We ran DFT-HSE06 on AuCuZn₂ in Pmmn, orthorhombic (-0.8% isotropic strain within the (001) plane) and found that its computed band gap is 0.00 eV.

We ran DFT (LDA) on Ba₂SO in Pmma, orthorhombic (P2/m ordered phase, 50% dissimilar pairs) and found that its computed band gap is 1.14 eV.

We ran DFT-HSE06 on Lu8O8H7F in R3m (at 10 GPa) and found that its computed band gap is 4.35 eV.

When In₃PAsSb in Pm, monoclinic (+2% isotropic strain within the (001) plane) is calculated with mBJ, the computed band gap is 0.18 eV.

When Mo3CAs in Cmcm (+1.5% biaxial strain in the (001) plane, other dimensions held) is calculated with r2SCAN+SOC, the computed band gap is 0.00 eV.

When CrN in P-6m2, hexagonal is calculated with DFT-PBEsol, the computed band gap is 0.00 eV.

When C₁₁H₇N in P2₁, monoclinic (at 1.5 GPa) is calculated with N12-SX, the computed band gap is 3.32 eV.

When Ba2SnTiO6 in Fm-3m (-4.5% uniaxial strain along [110], other dimensions held) is calculated with DFT-HSE06, the computed band gap is 4.86 eV.

We ran DFT-PBEsol on Hf₃Si₂N in P-3m1, trigonal and found that its computed band gap is 0.00 eV.

When Zr₂Cu₃AgSn₄ in C222, orthorhombic is calculated with revTPSS, the computed band gap is 0.00 eV.

We ran DFT (LDA) on Sc₆N in P-31m, trigonal (fixed Sc₆O cell) and found that its computed band gap is 0.00 eV.

We ran DFT-r2SCAN on Co₂IrPd in P2₁/m, monoclinic and found that its computed band gap is 0.00 eV.